DFT results

| formula | space group | case | functional | remark | result |
|---|---|---|---|---|---|
| SiO2(101) (α-cristobalite, 4.9 single silanols/nm²) | - | band of the O-H stretch of hydrogen-bonded OH bonded to Si (the higher in wavenumber of 2 such; one mode per cell) at the reacting site after the step Ge-O-H* + HfCl4 → Ge-O-HfCl3* + HCl (earlier: GeCl4 binds at O-H and loses Cl as HCl, then H2O replaces the grafted group's Cl with OH, releasing HCl (three times)), 1.6 nm² surface cell | r²SCAN+rVV10 | the product may have lower forms | average length of the stretching bonds 0.973 angstrom; bond-parallel Cartesian force constant k∥ between the two bonded atoms 43.5 eV/Å²; H···Cl hydrogen-bond length 2.14 angstrom |
| HfO2 | Pca21 | Mg on Hf's site next to Si on Hf's site, charge -3, spin 1/2, about C1 symmetry, nucleus: O with 3 Hf at 2.07 to 2.14 Å, 2.72 Å from the atom with the most spin | HSE06 hybrid DFT | the electron may be partly the host's own | oxygen-17 hyperfine interaction tensor eigenvalue closest to zero -35.6 MHz; oxygen-17 hyperfine interaction tensor eigenvalue with the middle absolute value -35.7 MHz; largest-magnitude principal value of the ¹⁷O hyperfine tensor -47.3 MHz; core spin-polarisation contribution to A_iso(¹⁷O) 2.35 MHz |